- TiGeTe4 (Cmc21): r2SCAN+D4 shear modulus 19 GPa, Young's modulus E 46 GPa
- ZnAlPS (R3m), zinc-on-aluminum antisite: the study of a defect (r2SCAN, against HSE06's band edges, with one trapped carrier's self-interaction removed) defect formation energy (DFE) with EF at the center of the band gap, under defect-favoring growth conditions 0.23 eV
- Zr20Pd3Ge9 (P63/mcm): r²SCAN net spin moment 0.00 Bohr magnetons per atom
- Mg9W12(OH)2S24Br16 (P3), P on S's site: the study of a defect (r2SCAN+rVV10, against HSE06's band edges) defect formation energy (DFE) with EF at the center of the band gap, under defect-favoring growth conditions 2.55 eV
- Mg8Ni15RuIn8 (F-43m): r²SCAN net spin moment 0.12 Bohr magnetons per atom
- ScFeRh2(110) surface (Fm-3m): r²SCAN surface energy per unit area 1.75 J m⁻²
- BeCdGe2As4 (I-4): HSE calculated band gap 1.01 eV
- Ti3Al7 (C2/m): r²SCAN formation energy -0.43 eV per atom
- Cs2ScZr5N8 (P-3m1): r2SCAN+rVV10 shear modulus 87 GPa, Young's modulus E 219 GPa
- Na2Ni2Mo3O12 (P-1): r2SCAN+U largest local moment 1.71 μB, volume magnetization μ0M 0.00 T, energy advantage of parallel spin alignment over the best alternative arrangement -2 meV per magnetic atom
- Pr2ScGaO6 (P21/c): r²SCAN crystallographic density Dx 6.59 g/cc, energy above the lowest-energy combination of other phases 12 meV per atom
- Hf2W3Al (R-3m), (02-21) surface: r²SCAN work function φ 4.25 eV
- MnFeSnSb2(PO4)6 (R3): r2SCAN+U calculated smallest direct gap 0.28 eV, calculated band gap with SOC 0.22 eV
- MgMnFeH6 (F-43m): r2SCANh largest local moment 4.17 μB, volume magnetization μ0M 0.00 T, energy advantage of parallel spin alignment over the best alternative arrangement -16 meV per magnetic atom
- KNaLa2V2O8 (P21/m): r²SCAN shear modulus 48 GPa, Young's modulus E 124 GPa
- V20PTe15 (Pm): GGA-PBEsol shear modulus 40 GPa, Young's modulus E 102 GPa
- Fe2RhBO6 (P212121): r2SCAN+U formation energy -1.76 eV per atom
- Hf5Ti17Sb2O48 (P1): HSE net spin moment 0.00 Bohr magnetons per atom
- Mg6Cd2S7Cl2 (Immm): r2SCAN+rVV10 shallow-donor binding energy in the hydrogenic effective-mass approximation 48.1 meV, effective donor Bohr radius aD 10.4 Å, static permittivity εs in the screened Coulomb potential of a point charge 14.4
- RbCu2PaS4 (C2/m): r²SCAN high-frequency dielectric constant ε∞ (r2SCAN) 6.29
- Nb2FeNiSi2(120) surface (Pmc21): r²SCAN work function φ 4.20 eV
- GeSClF (Pna21): HSE net spin moment 0.00 Bohr magnetons per atom
- vaterite calcium carbonate (C2/c): r²SCAN formation energy -2.43 eV per atom; vs measured: CaCO3 (marble (calcite), R-3c): formation enthalpy -1207 kJ/mol (298 K)
- KThMg2P2N (P4/nmm): r2SCAN+rVV10 formation energy -1.19 eV per atom